DFT results

| compound | space group | method | c44 [GPa] | isotropic Poisson ratio (VRH) | longitudinal sound velocity v_l (polycrystalline) [km/s] | polycrystalline transverse sound velocity [km/s] | Debye temperature from elastic constants [K] |
|---|---|---|---|---|---|---|---|
| ZrHfAsP | P63mc | PET-OMat-S (machine-learned potential) | 119.9 | 0.250 | 5.422 | 3.132 | 386.6 |
| InHgSbSe | R3m | PET-OMAD-S (machine-learned potential) | 14.78 | 0.330 | 3.152 | 1.588 | 167.2 |